DFT results

We ran MACE-MPA-0 (machine-learned potential) on Hf substituting for Zr (site 1 of 3) in Zr6NbC7 [R-3m] (1 in 18) and found that its substitution energy is -0.3 eV.
When Nb substituting for Hf in HfCu2 [I4/mmm] (1 in 9) is calculated with PBEsol, the substitution energy is 0.9 eV.
We ran HSE06 on Cr substituting for Ti (6-fold site) in Ti4Cu2O [Fd-3m] (1 in 16) (remark: doubtful) and found that its substitution energy is 1.5 eV.
When S substituting for Se (next to 2 Bi, 3 In and 1 La) in LaIn2BiSe4 [P2/m] (1 in 16) is calculated with r²SCAN, the substitution energy is -0.1 eV.
We ran PBEsol on As at the Ge position (As(Ge)) in tetragonal Ge2Ru2Y [No. 139] (substituted fraction x = 1/10) and found that its substitution energy is -0.4 eV.
When Ir at the Ru position (Ir(Ru)) in L12 NbRu3 (substituted fraction x = 1/24) is calculated with OFR2 (remark: doubtful: it includes the strain energy of another functional's geometry), the substitution energy is -0.8 eV.
When Ca substituting for Pd in pyrite-type PdN2 [Pa-3] (1 in 8) is calculated with PBEsol (remark: doubtful), the substitution energy is -2.4 eV.
We ran PBEsol on As at the O position (As(O)) in rock-salt BaO (substituted fraction x = 1/16) and found that its substitution energy is 5.8 eV.
We ran vdW-DF-C09 on Ru at the Ir position (Ru(Ir)) in tetragonal IrNi2Zn4 [No. 139] (substituted fraction x = 1/4) (remark: doubtful: it includes the strain energy of another functional's geometry) and found that its substitution energy is 0.4 eV.
We ran r²SCAN+rVV10 on Pd at the Pt position (Pd(Pt)) (11-fold site) in tetragonal PPt5Sn [No. 123] (substituted fraction x = 1/20) and found that its substitution energy is -0.3 eV.
We ran r²SCAN on I at the Te position (I(Te)) (site 1 of 2) in tetragonal Cu2LaO2Te2Y [No. 99] (substituted fraction x = 1/8) and found that its substitution energy is 0.6 eV.
We ran OFR2 on Hf at the Zr position (Hf(Zr)) (13-fold site) in tetragonal In3MoZr4 [No. 123] (substituted fraction x = 1/16) (remark: doubtful: it includes the strain energy of another functional's geometry) and found that its substitution energy is 0.0 eV.
We ran BEEF-vdW on In substituting for Si in MgSiO3 post-perovskite [Cmcm] (1 in 12) (remark: doubtful: it includes the strain energy of another functional's geometry) and found that its substitution energy is 6.1 eV.
When Lu at the In position (Lu(In)) (10-fold site) in tetragonal InTe (substituted fraction x = 1/16) is calculated with PET-MAD-S 1.6 (machine-learned potential) (remark: doubtful: the cell's symmetry or starting geometry may have kept it from a lower structure), the substitution energy is -1.4 eV.
We ran PBEsol on Sn at the As position (Sn(As)) in tetragonal As2CaK2Mg [No. 115] (substituted fraction x = 1/8) and found that its substitution energy is 2.0 eV.
We ran r²SCAN on Se at the Te position (Se(Te)) (site 2 of 4) in orthorhombic CdHg2Te3 [No. 25] (substituted fraction x = 1/12) and found that its substitution energy is -0.1 eV.
We ran HSE06 on Sb at the Te position (Sb(Te)) (next to 2 Cd and 2 Mg) in tetragonal ordered Mg0.75Cd0.25Te [No. 115] (substituted fraction x = 1/16) (remark: doubtful: it includes the strain energy of another functional's geometry) and found that its substitution energy is 2.4 eV.
We ran rMS-RPBEl on O at the N position (O(N)) (site 1 of 3) in hexagonal N6VW5 [No. 187] (substituted fraction x = 1/24) (remark: doubtful: it includes the strain energy of another functional's geometry) and found that its substitution energy is -0.2 eV.
We ran HSE06 on Ga substituting for Fe in LaFeCN [P4/nmm] (1 in 8) (remark: doubtful: the cells may be in different spin or electronic states, so their differences needn't come from the stated change) and found that its substitution energy is -7.5 eV.
We ran AM05 on Al substituting for Pb in α-PbO2 [Pbcn] (1 in 8) (remark: doubtful: it includes the strain energy of another functional's geometry) and found that its substitution energy is -3.0 eV.
When Ag substituting for Au in SrAu2Ga [P63/mmc] (1 in 16) is calculated with HSE06, the substitution energy is 0.5 eV.
We ran BEEF-vdW on Ag at the Pb position (Ag(Pb)) (site 1 of 2) in rhombohedral NbO6Pb2Zr [No. 160] (substituted fraction x = 1/8) (remark: doubtful: it includes the strain energy of another functional's geometry) and found that its substitution energy is 0.0 eV.
When S at the Se position (S(Se)) (3-fold site) in rhombohedral CuPt4Se8 [No. 166] (substituted fraction x = 1/16) is calculated with r²SCAN, the substitution energy is 0.0 eV.
When Rh substituting for Ir in Ca4IrO6 [R-3c] (1 in 4) is calculated with vdW-DF-C09 (remark: doubtful: it includes the strain energy of another functional's geometry), the substitution energy is -0.4 eV.
We ran PBEsol on Pb at the W position (Pb(W)) in monoclinic BW [No. 15] (substituted fraction x = 1/14) and found that its substitution energy is 7.0 eV.
When Ge at the Al position (Ge(Al)) in tetragonal Al2Co3Nb [No. 123] (substituted fraction x = 1/8) is calculated with PBEsol, the substitution energy is 0.4 eV.
We ran HSE06 on Cl at the Te position (Cl(Te)) (site 1 of 3) in monoclinic S4Sn3Te4Ti [No. 8] (substituted fraction x = 1/8) (remark: doubtful: it includes the strain energy of another functional's geometry) and found that its substitution energy is -1.4 eV.
When Au at the Mg position (Au(Mg)) (site 2 of 3) in monoclinic HgMg3S6Zn2 [No. 8] (substituted fraction x = 1/9) is calculated with SevenNet-l3i5 (machine-learned potential), the substitution energy is 3.3 eV.
We ran r²SCAN+SOC on Pb at the Sn position (Pb(Sn)) (site 2 of 2) in tetragonal CaPd12Sn3 [No. 123] (substituted fraction x = 1/6) and found that its substitution energy is 0.8 eV.
We ran HSE06 on Nb at the Ga position (Nb(Ga)) (site 2 of 2) in beta-Ga2Se3 (substituted fraction x = 1/12) and found that its substitution energy is 1.0 eV.
We ran SCAN on As at the Hg position (As(Hg)) in orthorhombic Cd2HgSe3 [No. 44] (substituted fraction x = 1/5) (remark: doubtful: it includes the strain energy of another functional's geometry) and found that its substitution energy is 1.8 eV.
When vanadium at the Sc position (3-fold site) in hexagonal InN3Sc4 [No. 194] (substituted fraction x = 1/24) is calculated with r²SCAN+rVV10 (remark: doubtful), the substitution energy is 1.8 eV.